## the reaction AlH2(dmap)* → AlH(dmap)* + H* on Ni(111), dmap: 1-dimethylamino-2-propoxide
harmonic transition-state theory on optB88-vdW//rev-vdW-DF2 results
remark: the same calculation in rev-vdW-DF2 missed its lab check on barriers; no saddle, as the path falls straight to the products; further bonds break past the saddle
log10 of the forward rate constant in s⁻¹ (200 °C): 7.3
log10 of the forward rate constant in s⁻¹ (300 °C): 8.3
log10 of the forward rate constant in s⁻¹ (400 °C): 9.0
log10 of the reaction probability per collision from the gas (300 °C): 0.0

## cubic BN, C_N–C_N, minimum-energy configuration at every charge state
hybrid DFT (HSE06) results
remark: not checked against measurements
transition level above the valence band top at a hydrostatic volume change of -1.5% (0/-1): 1.706 eV
transition level above the valence band top at a hydrostatic volume change of +1.5% (0/-1): 1.672 eV
transition level above the valence band top at -2% biaxial strain in the (001) plane in the most favourable orientation (0/-1): 1.844 eV
transition level above the valence band top at +2% biaxial strain in the (001) plane in the most favourable orientation (0/-1): 1.569 eV
transition level above the valence band top at -1% strain under uniaxial stress along [110] in the most favourable orientation (0/-1): 1.774 eV
transition level above the valence band top at +1% strain under uniaxial stress along [110] in the most favourable orientation (0/-1): 1.661 eV

## AlP (F-43m), interstitial Zn at the Al core of the 30° Shockley partial, Burgers vector 1/6⟨112⟩, line along ⟨110⟩, glide plane (111), core structure: glide set, with its core atoms paired along the line, one defect per 15.5 Å of line
HSE06 on r2SCAN geometries results
remark: not checked against measurements; includes the potential of a charged line, which depends on the cell
transition level above the bulk valence band (+2/+1, at the core): 1.67 eV
transition level above the bulk valence band (+1/0, at the core): 1.83 eV

## O diffusion along the metastable form of the coincidence interface of Mo(110) with two sheets of graphene, 16 surface cells on 22 of graphene, rotated 6.2°, with graphene strained by -0.1% and -2.6%
RPBE+D4 results
remark: the same calculation in r2SCAN missed its lab check; an idealized interface; some host atoms leave their sites in the lowest form; its electronic state is unsure; its dispersion energy is unsure; the clean interface may be only metastable
energy of the interstitial O above the most stable state of O there: 0.00 eV